DFT results

Within optPBE-vdW, a neutral vacant nickel site (site 5 of 8) in FePtPd2Ni12 (Pmm2) (periodic cell with 32 atoms) is found to have a density of states within about 0.4 eV of the Fermi energy of 1.408 states/eV per atom, a spin polarization near the Fermi level of -60.12 % and a maximum spin magnetic moment on a single atom of 2.863 μ_B.
A neutral indium-on-gallium antisite (site 2 of 5) in InGa5P2As4 (Cm) (periodic cell with 36 atoms) was studied in r2SCAN meta-GGA, where its average outward relaxation of the first-neighbor shell around the defect equals 0.136 Å and its greatest distance moved by any host atom equals 0.144 Å.
Substitutional ruthenium on the iridium site in CaIrO4 (P21/c) (1/4 substitution) was studied in r2SCAN meta-GGA, where its a-axis length equals 5.382 Å, its b lattice parameter equals 5.139 Å, its unit-cell edge length c equals 5.146 Å, its mean dopant–neighbour distance over the 6 closest atoms equals 1.930 Å and its change in cell volume per atom equals 0.031 %.
MgFe6P4 (P-6m2) was studied in DFT (PBEsol), where its density of states within about 0.4 eV of the Fermi energy equals 1.027 states/eV per atom.